DFT results

orthorhombic CaO5Ti2 (Pbam) (put: donor, on: anion, density: saturated, kelvin: 300, level: hse06-edges) was studied in py-sc-fermi, on r2SCAN's energies with HSE06's band edges (remark: or more), where its log₁₀ N_D (dissolved donors, cm⁻³) equals 21.4.